Compound, Space group, Case, Method, Remark, Result
CaB2O3F2, P31m, using the SrB2O3F2 cell parameters, hybrid DFT (HSE06), -, calculated minimum direct band gap 8.249 eV; c11 193.3 GPa; c12 55.45 GPa; c13 -13.55 GPa; c33 97.28 GPa; c44 -38.31 GPa
V3MoO8, P2/m, -, DFT-PBEsol, -, volume per atom 10.0 Å³/atom
MoV2O8, Cmm2, "(010) in-plane biaxial strain of +2%, no out-of-plane cell relaxation", DFT-PBEsol, -, me* 0.93 m0
CsCl-type InRh, -, uniaxial strain ∥ [111]: +1.5%, HSEsol, -, calculated bandgap 0.00 eV
Ni6CrW, Pmm2, -, DFT (r2SCAN), -, net magnetization 0.00 μ_B/atom
ScLa2Te, R-3m, -, DFT (LDA), -, density of states within about 0.2 eV of the Fermi energy 1.587 states/eV per atom; Fermi-surface average of vF 1.794 10⁵ m/s
TiCaK2Se4, P-1, P-1 atomic arrangement, DFT (r2SCAN), doubtful, me* 3.44 m0
Hg2InAlCl4, Cm, -, DFT (r2SCAN), -, bulk modulus K 9 GPa